Formula, Space group, Theory, Volume [Å³ per atom]
trigonal Bi2 Sb4 Se1 Te5, "P3m1, trigonal", PBE+D4, 31.1